DFT results

With DFT-r2SCAN, we obtain for MoTc2B4C [P3m1] a magnetization M of 0.00 μB/atom.